First-principles data

| crystal | symmetry | system | functional | remark | result |
|---|---|---|---|---|---|
| (100)-oriented KNa2CrO4 surface | I-42m, No. 121 | 8.6 Å slab | r2SCAN+rVV10 | - | magnetic moment 0.12 μ_B/atom |
| Co3Al | Fm-3m, No. 225 | iridium substituting for cobalt (next to 4 Al and 4 Co), 1 of 24 replaced | r2SCAN | - | lattice parameter along the a axis 5.682 Å; doped-site bond distance d_avg, averaged over the 8 nearest neighbours 2.523 Å; volume change per atom 1.418 % |
| PdTa2S4Se2 | C2/m, No. 12 | - | MS1 | doubtful: it includes the strain energy of another functional's geometry | formation energy -0.78 eV per atom |
| scandium tantalate (ScTaO4) | Pmn2_1, No. 31 | (100) facet, 5.9 Å slab | r2SCAN+rVV10 | - | electron affinity (EA) 2.46 eV |
| (11-20)-oriented Co3Ag surface | P-6m2, No. 187 | 7.7 Å slab | PBEsol | - | average DOS within approximately ±0.2 eV of the Fermi level 0.958 states/eV per atom; spin polarization ratio near the Fermi energy -68.81 %; maximum spin magnetic moment on a single atom 1.888 μ_B |
| MgIn2HfO6 | R3 | neutral In vacancy (site 1 of 2), 40-atom cell | PBEsol | - | cell spin magnetic moment 3 μ_B; maximum spin magnetic moment on a single atom 0.504 μ_B |
| ScSbSeTe2 | C2/m | neutral Te-on-Se antisite (next to 6 Sb), 30-atom cell | rVV10 | doubtful: it relaxed to a cell whose proportions differ from the given one's by over 8% | average DOS within approximately ±0.4 eV of the Fermi level 0.237 states/eV per atom |
| BiSbSeTe2 | R-3m, No. 166 | sheet, thickness of 2 layers | rVV10 | - | electron affinity (EA) 4.86 eV |